revPBE+D3 run on orthorhombic BrGaS (Pmmn, #59) finished: energy of formation = -0.80 eV per atom
DFT-PBE run on Al2GaInSe3Te, freestanding sheet, under an in-plane biaxial strain of +1% (remark: doubtful) finished: electron affinity = 4.00 eV
DFT-PBE run on tetragonal NbO6Sr2Zr (P4/mmm, #123) finished: energy of formation = -3.05 eV per atom
r²SCAN+rVV10 run on Au (gold) finished: elastic constant C44 = 30.10 GPa, Poisson's ratio (Hill average) = 0.440, longitudinal speed of sound in a polycrystal = 3.204 km/s, transverse speed of sound in a polycrystal = 1.048 km/s, elastic Debye temperature = 137.1 K [measured: C44 42 GPa (fcc), Poisson's ratio 0.42 (fcc), longitudinal speed of sound 3240 m/s (293 K, hard drawn), transverse speed of sound 1.2 km/s (approximate), Debye temperature 165 K (fcc, 0 K, calorimetric)]
rev-vdW-DF2 run on orthorhombic ordered Sn0.5Ge0.5Se (Pmn2_1, #31) finished: longest distance from Sn to its first shell of neighbours = 2.806 Å
DFT-r2SCAN run on orthorhombic ordered AlSb0.25As0.75 (Pmm2, #25) finished: volume = 24.4 Å³ per atom
rev-vdW-DF2 run on CrPtSe4 (P2/m) finished: energy of formation = -0.38 eV per atom
DFT-PBEsol run on monoclinic ordered Sc0.5In0.5N (C2/m, #12), +0.5% biaxial strain parallel to (001) finished: mean electron mass = 0.45 electron masses
DFT-PBE run on orthorhombic HfO4Sn (Cmmm, #65), +2.4% biaxial strain parallel to (001) finished: energy relative to the unstrained cell = 13.70 meV/atom, mean in-plane stress, positive in tension = 7.110 GPa
DFT (LDA) run on monoclinic ordered MoSe0.25Te1.75 (Pm, #6) (remark: doubtful: it includes the strain energy of another functional's geometry) finished: energy of formation = -0.26 eV per atom
DFT-PBEsol run on cubic K3O4Sb (I-43m, #217) (remark: without LO-TO splitting) finished: top optical phonon = 678 cm⁻¹
DFT-PBE run on monoclinic Ir3O8Rh (P2/m, #10) finished: density of states within about 0.4 eV of the Fermi level = 0.502 states/eV per atom
DFT-PBEsol run on trirutile-type lithium hexafluorotitanate, -1.5% [100] uniaxial strain finished: computed band gap = 4.51 eV
DFT-PBEsol run on orthorhombic Fe2Mo2NbSc (Imm2, #44), -0.5% [010] uniaxial strain finished: lattice constant a = 5.041 Å, lattice constant b = 5.132 Å, lattice constant c = 6.888 Å, density = 8.228 g/cm³, mean distance to the nearest neighbour = 2.612 Å, shortest distance from Nb to its first shell of neighbours = 2.873 Å
DFT-PBEsol run on orthorhombic Cs2Pt3S2Se2 (Fmm2, #42), -3% [100] uniaxial strain (remark: doubtful) finished: mean electron mass = 1.03 electron masses
DFT-PBEsol run on FeCo6 (R-3m), +1.5% biaxial strain in the (0001) plane, other dimensions held finished: net moment = 1.75 μB per atom
DFT-r2SCAN run on BeO (F-43m), +1.6% biaxial strain in the (111) plane finished: energy relative to the unstrained cell = 5.618 meV/atom, mean in-plane stress, positive in tension = 8.483 GPa
PBE+U run on monoclinic AlBaF7Ni (C2/c, #15) finished: energy of formation = -3.49 eV per atom
DFT-r2SCAN run on orthorhombic Fe2NiPt (Pmmm, #47), +4.5% biaxial strain parallel to (010) finished: density of states within about 0.2 eV of the Fermi level = 0.644 states/eV per atom, mean Fermi velocity = 3.723 10⁵ m/s, spin polarisation near the Fermi level = -63.65 %, largest spin moment on one atom = 3.097 μB
DFT-PBEsol run on hexagonal AlBiO6Sc2 (P-6m2, #187) finished: energy of formation = -2.63 eV per atom
DFT-PBE run on CuFeP (P-62m) finished: density = 6.938 g/cm³, mean distance to the nearest neighbour = 2.304 Å, lattice constant a = 6.003 Å, lattice constant c = 3.460 Å, mean distance from the Fe site to its 11 nearest neighbours = 2.612 Å
DFT-r2SCAN run on Mg3ZnO4 (P4/mmm) finished: volume = 9.4 Å³ per atom
HSEsol run on tetragonal BaCaO6Ti2 (P4mm, #99), -3% biaxial strain parallel to (001) finished: computed band gap = 3.17 eV
DFT (LDA) run on rhombohedral InPSZn (R3m, #160) finished: mean electron mass = 0.11 electron masses